| crystal | symmetry | case | theory | remark | result |
|---|---|---|---|---|---|
| zirconium platinum silicide (Zr3Pt4Si4) | Immm | - | DFT (PBEsol) | - | computed bandgap energy 0.00 eV |
| silver arsenate | P-1 | N_O center (2-fold site), 1 in every 16 substituted | DFT (PBEsol) | - | lattice constant a 4.996 angstrom; cell length b 5.606 angstrom; unit-cell parameter c 9.491 angstrom; mean shortest interatomic distance from the doping site 1.783 angstrom; ΔV/V (per-atom volumes) -0.599 % |
| sodium silver chloride (NaAg2Cl3) | I4/mmm | (100) slab, 9.7 Å thick film | DFT (PBEsol) | - | valence band maximum below the vacuum level 5.22 eV |
| NbRu3Si2 | P4/mmm | Mn substituting for Ru (13-fold site), 1 in 12 | HSE06 hybrid DFT | - | DOS near E_F (about ±0.4 eV) 0.367 states/eV per atom |
| Al4TeSeS2 | Cm | - | DFT-LDA | doubtful | hole conductivity effective mass (directional harmonic mean) 0.327 m0 |
| FeMoO4Cl | P4/nmm | nanosheet, 2 ML | HSE06 hybrid DFT | not the ground state | maximum site-projected spin moment 4.163 μ_B |
| In2PSb | C2 | - | DFT (PBEsol) | - | formation energy per atom -0.11 eV atom⁻¹ |
| PtPdSi2 | P21/m | (010) surface, 3.6 Å film | DFT-LDA | - | work function φ 5.04 eV |